Simulation summary

Formula, Space group, System, Method, Remark, Result
CoAl, Pm-3m, "freestanding 2.99-nm-thick (110)-oriented thin film, d = 15 ML, current parallel to [1-10], T = 300 K", GGA-PBEsol, not checked against measurements, ballistic conductance per unit width at E − EF = -0.2 eV 15.5 G₀/nm; ballistic conductance per unit width at E − EF = -0.1 eV 13.9 G₀/nm; ballistic conductance per unit width at E − EF = +0.1 eV 17.2 G₀/nm; ballistic conductance per unit width at E − EF = +0.2 eV 22.9 G₀/nm
hydroxylated β-Ga2O3(010) with 5.8 terminal and 5.8 bridging OH/nm², -, "reaction O-GaMe2* + O → O-GaMe(CH2)* + OH (hydrogen abstraction by a radical; following O-H* + GaMe3 → O-GaMe2* + CH4; the grafted Ga is bonded to one O and one OH of the surface), surface supercell of 1.37 nm²", RPBE//r²SCAN+rVV10, not checked against measurements; a spin crossing wasn't calculated, Ea from the adsorbed state 0.16 eV; ΔETS with reactants at infinite separation as reference -0.14 eV
"(111)-oriented CoSi2 with a bare surface ending in the atomic planes Si, Co, Si", -, "surface Co atom (bonded to 7 Si, and to Cl and Ti of the adsorbate; 0.4 Å below the adsorbate-free surface's top heavy atom) beside reacted TiCl4 (split into Cl3Ti (on Co and Si) and Cl (on Co and Si)), θ = 0.91 nm⁻²", r²SCAN ΔSCF on r²SCAN+rVV10 geometries, "its lab check passed, but had no case like this; its calibration, in a metal, may not carry over; other products may be lower", "EB(Co 2p3/2) (EF = 0, calibrated to one experimental line) 778.45 eV"
"amorphous mixed oxide of indium, gallium and zinc in the atomic proportions 3:1:1", -, "O atom (bonded to 1 In, 1 Ga and 2 Zn at 1.90 to 2.16 Å), melt-quench model no. 1, without defects", HSE06 on r²SCAN geometries, such values missed their lab check; a learned potential made the glass, ¹⁷O QCC (C_Q) 1.58 MHz
rearranged F-containing amorphous Al2O3 after adsorption of 3.6 HF/nm², -, cell area 1.11 nm², r²SCAN+rVV10, "a rebuilt layer, which a real surface needn't reach; one patch of a glass that a learned potential made", "avg. Bader partial charge, added H on 1 O 0.66 e; mean H-O bond length for added hydrogen bonded to 1 O 0.986 Å"
amorphous HfO2 with 6.7 OH/nm², -, "reaction O-H* + Ru(tmm)(CO)3 → O-Ru(CO)3(tmm·H)* (Ru(tmm)(CO)3 = tricarbonyl(trimethylenemethane)ruthenium) at a full inhibitor layer of acetylacetone (enol) (bound by Hacac + OH* → C5H7O2* + H2O; 3.3 per nm²), less one molecule per cell,, supercell area of 1.19 nm²", HSE06-D3(BJ)//r²SCAN+rVV10, not checked against measurements; one patch of a glass that a learned potential made, E(adsorbed products) − E(separated reactants) 1.01 eV
otherwise H-covered Si(001)-2×1, -, "band of the umbrella of CH3 bonded to Ge (one mode per cell) at the reacting site after the step SiH3CH3(g) → SiH3* + CH3* (at neighbouring atoms of two dimers in one row (bare Ge and bare Ge)), 2.4 nm² cell", r²SCAN+rVV10, the product may have lower forms, ω_harm 1229 cm-1; harmonic vibrational frequency upon H-to-D isotopic substitution 949 cm-1
Si2Cl6 adsorbed on Si-terminated NbSi2(10-12), -, -, optB88-vdW//rev-vdW-DF2, the same calculation in rev-vdW-DF2 missed its lab check, "adsorption energy E_ads (negative = bound) -0.67 eV; energy of formation from HCl(g), SiH4(g) and H2(g) -5.58 eV"
adsorbed Co2 cluster on the basal plane of monolayer 1T-HfS2, -, "most stable structure located, not reacted with the substrate", r²SCAN+rVV10, this method missed its lab check; rests on an intact structure that is metastable against reacting with the surface, cluster binding energy per atom vs. separated adatoms on the surface (positive = bound) -0.22 eV; E_detach (one atom to an isolated adatom) -0.44 eV; average energy per atom needed to remove all atoms of the cluster from the surface to vacuum as free atoms 3.32 eV
ZrCl, R-3m, geometry optimized at the r²SCAN level, r²SCAN + spin-orbit coupling, "without dispersion, so weakly bound layers or chains may lie too far apart; the lattice has imaginary phonons at 295 K in one or more functionals", areal ballistic conductance for transport normal to the (0001) plane 0.00812 ×10¹⁵ S/m²; areal ballistic conductance for transport normal to the (10-10) plane 0.0883 ×10¹⁵ S/m²; areal ballistic conductance for transport normal to the (11-20) plane 0.0884 ×10¹⁵ S/m²; areal ballistic conductance for transport normal to the (10-11) plane 0.0877 ×10¹⁵ S/m²
gas-phase abstraction Ru(cymene)(tmm) + CH3 → Ru(cyclo[C(C(CH3)2)CHCHC(CH3)CHCH])(tmm) + CH4, -, "cymene: p-cymene, tmm: trimethylenemethane", PW6B95-D3(BJ)//ωB97X-D3(BJ), the same calculation in ωB97M-V missed its lab check on transition metals' reaction enthalpies, ΔH of reaction at 298 K -85.5 kJ mol⁻¹
monoclinic ZrO2, P21/c, "Cl on O's site, charge 0, spin 1/2, on the O site with 3 Zr at a mean 2.09 Å, about C1 symmetry, nucleus: O with 4 Zr at 2.10 to 2.30 Å, 2.1 Å from the atom with the most spin", r²SCAN on HSE06 geometries, -, CQ(¹⁷O) -0.39 MHz; Voronoi spin population of the atom 0.067 electrons
cation-deficient wurtzite Al0.75Sc0.25N with 4.17% of cation sites vacant to compensate Si on 12.5% of cation sites, -, "cell relaxed to zero stress, single Al28Sc12Si6N48 SQS, all units switched together via the layered hexagonal phase", r²SCAN+rVV10, this method missed its lab check; real films switch at far lower fields, "intrinsic coercive field from the maximum slope of the switching path, forward 20.7 MV/cm; Ec,int from the path's maximum slope, backward direction 21.4 MV/cm"
a free-standing (010) film of 6 cation layers cut from monoclinic (P21/c) Hf0.5Zr0.5O2, -, "Hf and Zr in alternate planes, 2×1 cell, bare", HSE06 on r²SCAN+rVV10 geometries, not checked against measurements, surface energy per unit area (mean of both faces) 1.4 J/m²; energy difference E − Em (m: bulk monoclinic P21/c phase) 374.4 meV per cation; magnitude of the vacuum potential step across the slab 0.02 eV
"titanium-doped Hf0.5Zr0.5O2 in the polar Pca2_1 phase, Ti on 6.25% of cation sites", -, "(111) film, -2% epitaxial strain, one Hf15Zr15Ti2O64 SQS supercell", r²SCAN+rVV10, not checked against measurements, unit-cell parameter a 5.193 Å; b-axis lattice parameter 4.983 Å; lattice constant c 5.014 Å
"dissociative attachment (e + RuH → Ru⁻ + H, gas phase)", -, -, B2GP-PLYP-D3(BJ)//ωB97X-D3(BJ), not checked against measurements; an atom's spin-orbit lowering may be too small, minimum energy thermochemically required for the reaction at 0 K 1.67 eV